First-principles data

Si23CSe48 in C2
functional: rev-vdW-DF2
net magnetization: 0.00 μB per atom

alpha-Co2P2O7 in P21/c
functional: r2SCAN+U
net magnetization: 0.00 μB per atom

Pb3TiO6 in Cmc2_1
functional: r2SCAN
net magnetization: 0.00 μB per atom

AsS2 in C2
functional: r2SCAN
net magnetization: 0.00 μB per atom

Be8Ge7CAs4P12 in P1
functional: r2SCANh
net magnetization: 0.00 μB per atom

Sr2IrO4 in I4/mmm
functional: r2SCAN
remark: the magnetic order is undecided
net magnetization: 0.13 μB per atom
expt.: Sr2IrO4 (I41/acd): saturation moment per atom 0.02 μB (weak ferromagnetic moment from spin canting, approximate)

ScSbSe3 in P21/m
functional: r2SCAN+D4
net magnetization: 0.00 μB per atom

Y3Cu4ScW8O32 in C2
functional: HSE06
net magnetization: 0.00 μB per atom

BiSbTe3 in R3m
functional: r2SCAN+D4
net magnetization: 0.00 μB per atom

ZrTaRu2 in P4/mmm
functional: r2SCAN
remark: the magnetic order is undecided
net magnetization: 0.10 μB per atom

V15WP64 in C2
functional: r2SCAN
net magnetization: 0.01 μB per atom

LaPr3Co8P8 in P4/mmm
functional: r2SCAN
remark: 4f moments left out; the magnetic order is undecided
net magnetization: 0.33 μB per atom